First-principles data

- single Co adatom on 1.5%-biaxially-tensile-strained monolayer WS2: transition-state theory on PBEsol with r2SCAN+rVV10's prefactor (remark: the same calculation in r2SCAN+rVV10 missed its lab check on barriers) hop frequency per pathway in the easiest direction at 25 °C 0.00070 s⁻¹, hop frequency per pathway in the easiest direction at 100 °C 1.1 s⁻¹, hop frequency per pathway in the easiest direction at 250 °C 4400 s⁻¹, hop frequency per pathway in the easiest direction at 400 °C 450000 s⁻¹